* monoclinic sodium chromium titanium sulfide NaCrTiS4 (Cm), at 2.5 GPa: MACE-MPA-0 (machine-learned potential) lowest Γ-point phonon frequency excluding acoustic modes (imaginary reported as negative) 82.92 1/cm
* tetragonal InBN2 (P-4m2): PBEsol (remark: doubtful) low-frequency dielectric constant 18.0
* LaNiGe3 (I4mm): PBEsol (remark: without LO-TO splitting) highest Γ-point phonon frequency 257 1/cm
* InB3N4 (P-43m), at 12 GPa: LAK V/N 7.9 A^3/atom